{"compound": "Zn3LuK2Ge3", "space_group": "P3m1", "method": "r²SCAN", "spin polarization of the current (negative for minority spin) [%]": 0.0, "ωp,min over all directions [eV]": 0.19, "maximum plasma frequency over all directions [eV]": 3.73, "resistivity–MFP product [10⁻¹⁶ Ω m²]": 36.2, "ρλ along the best axis [10⁻¹⁶ Ω m²]": 24.2, "vF (rms) [10⁵ m/s]": 5.78}
{"compound": "ZnCu4Ca", "space_group": "P-6m2", "method": "r²SCAN", "spin polarization of the current (negative for minority spin) [%]": 0.0, "ωp,min over all directions [eV]": 5.43, "maximum plasma frequency over all directions [eV]": 8.43, "resistivity–MFP product [10⁻¹⁶ Ω m²]": 10.3, "ρλ along the best axis [10⁻¹⁶ Ω m²]": 6.4, "resistivity–mean free path product along the least favorable axis [10⁻¹⁶ Ω m²]": 14.9}
{"compound": "AuScSi", "space_group": "P-6m2", "method": "r²SCAN", "spin polarization of the current (negative for minority spin) [%]": 0.0, "ωp,min over all directions [eV]": 1.19, "maximum plasma frequency over all directions [eV]": 1.60, "resistivity–MFP product [10⁻¹⁶ Ω m²]": 111.5, "ρλ along the best axis [10⁻¹⁶ Ω m²]": 107.5, "resistivity–mean free path product along the least favorable axis [10⁻¹⁶ Ω m²]": 120.6}
{"compound": "PbMo6S8", "space_group": "R-3", "method": "r²SCAN", "spin polarization of the current (negative for minority spin) [%]": -21, "ωp,min over all directions [eV]": 1.12, "maximum plasma frequency over all directions [eV]": 1.41, "resistivity–MFP product [10⁻¹⁶ Ω m²]": 52.8, "ρλ along the best axis [10⁻¹⁶ Ω m²]": 43.2, "resistivity–mean free path product along the least favorable axis [10⁻¹⁶ Ω m²]": 59.4}